DFT results

| Crystal | Symmetry | Method | Theoretical band gap [eV] |
|---|---|---|---|
| AlMg30O32V | No. 123 | HSE06 | 0.73 |
| NbP2S8 | P-4n2 | HSE06 | 2.47 |